Calculated properties

In the lab, RuW (phase not stated) shows a band gap of 0 eV (a metal, no gap). We ran DFT-HSE06 on RuW (space group Cmmm) and found that its calculated band-gap energy is 0.00 eV. When TaYAs (space group I4/mmm) ((001) biaxial strain, ε = +0.75%) is calculated with DFT-HSE06, the calculated band-gap energy is 0.00 eV.